DFT results

β-Si$_3$N$_4$(0001) surface with 6.0 NH$_2$/nm² and 6.0 NH/nm², reaction N-Zr(C5H5)(NMe2)2* + N2H4 → N-Zr(C5H5)(NMe2)(NHNH2)* + HNMe2 (co-reactant's ligand exchange; following N-H* + ZrCp(NMe2)3 → N-Zr(C5H5)(NMe2)2* + HNMe2; the grafted Zr is bonded to one NH of the surface), 1.50 nm² supercell
functional: r²SCAN+rVV10
net charge on the reacting H atom from Hirshfeld population analysis of the transition state: 0.04 e
E$_{HOMO}$ − E$_{vac}$ of the slab after the reaction step with any gaseous product removed: -4.27 eV
E$_{LUMO}$ − E$_{vac}$ of the slab after reaction, with any gaseous byproduct removed: -1.04 eV
post-step minus pre-step surface dipole moment per cell (outward positive, any released gas excluded): 0.06 e Å